Calculated properties

When TaZr3C2N2 [#166] is calculated with DFT-PBEsol, the D(E) averaged from about 0.2 eV below to about 0.2 eV above EF is 0.300 states/eV per atom, the isotropic shear modulus μ (Hill approximation) is 186.6 GPa, the VRH Young's modulus is 457.4 GPa, the single-crystal elastic constant C11 is 516.4 GPa, the single-crystal elastic constant C12 is 137.6 GPa and the single-crystal elastic constant C13 is 177.9 GPa. When Cd3BeS2Se2 [#160] (+1% equibiaxial strain in (10-10), other strain components zero) is calculated with DFT-r2SCAN, the computed Eg^dir is 1.248 eV. When Ga3RuSc3Ge2 [#189] is calculated with DFT (LDA), the D(E) averaged from about 0.2 eV below to about 0.2 eV above EF is 0.312 states/eV per atom. When BeCN2 [#119] (+2% axial strain in the [001] direction) is calculated with DFT-PBEsol, the E_strain is 4.466 meV per atom and the uniaxial normal stress (compression negative) is 8.153 GPa. When RbCsI2 [#123] is calculated with DD-r2SCANH, the computed Eg^dir is 6.129 eV. When MoWNbTa [#216] is calculated with SCAN, the D(E) averaged from about 0.2 eV below to about 0.2 eV above EF is 0.585 states/eV per atom and the mean carrier speed at the Fermi energy is 8.044 10⁵ m/s. When ScCsGeBr6 [#149] (pressurized to 1 GPa) is calculated with MS2, the computed Eg^dir is 3.024 eV. We ran PET-OMat-S (machine-learned potential) on Mo5Nb2Ta [#139] ((001)-plane biaxial strain: -0.5%) and found that its E_strain is 1.039 meV per atom and its mean in-plane stress (negative in compression) is -2.019 GPa. We ran BLYP on Ga2InSc3N6 [#156] and found that its average electron effective mass is 0.31 m_e. When Al3GaRh4 [#123] is calculated with AM05, the D(E) averaged from about 0.2 eV below to about 0.2 eV above EF is 0.328 states/eV per atom. When Mo3Ta2 [#69] is calculated with HSEsol, the D(E) averaged from about 0.2 eV below to about 0.2 eV above EF is 0.468 states/eV per atom. When NaRbTeBr6 [#149] is calculated with DFT-r2SCAN, the cell length a is 7.392 Å, the length of lattice vector c is 7.426 Å, the theoretical density is 3.381 g cm⁻³ and the mean nearest-neighbour distance is 2.833 Å. When AlAu2La [#166] is calculated with mBEEF, the D(E) averaged from about 0.2 eV below to about 0.2 eV above EF is 0.723 states/eV per atom and the mean carrier speed at the Fermi energy is 4.768 10⁵ m/s. When AlMoV4 [#123] is calculated with DFT-r2SCAN, the electrical resistivity at 300 K is 35.0 uOhm cm. When Al4AgNi2Rh [#123] is calculated with SevenNet-0 (machine-learned potential), the softest optical mode frequency at q = 0 (negative if unstable) is -41.47 cm⁻¹. We ran DFT-HSE06 on VTaGe2Si2 [#38] (remark: doubtful: it includes the strain energy of another functional's geometry) and found that its E_form is -0.25 eV/atom.